Computed values

phosphorene/CdI2 heterobilayer by r2SCAN+rVV10 → interlayer binding energy 13.2 meV/Å², interlayer separation 3.65 Å, interface dipole Δ 0.0875 eV
cubic AlP(110) contacted by rhombohedral Ni3S2(10-11) by r2SCAN+rVV10 with HSE06 band edges (remark: this method failed a lab check: a barrier's change between two metals on one substrate) → barrier height Φ_Bn 0.671 eV, barrier height Φ_Bp 1.59 eV
CuCdGaS3 (11-2) surface [Cm] by r²SCAN → surface energy γ 0.54 J m⁻²
R-3m CuCrO2(1-102) on Fm-3m CaS(100) by r2SCAN+rVV10 with HSE06 band edges → ΔE_v (CuCrO2 relative to CaS) 0.0731 eV, ΔE_c (CuCrO2 relative to CaS) -0.0622 eV